DFT results

Pd2CdIn5 [Amm2]
functional: r²SCAN
remark: doubtful: the cell and its end members may not have kept one structure
excess enthalpy over a mechanical mixture of Cmcm PdIn3 and Cmcm PdCd3: -7.192 meV per atom